{"compound": "Hf2ZrCrN4", "space_group": "Pmmm", "method": "HSE12s", "cell volume per atom [Å³/atom]": 11.1}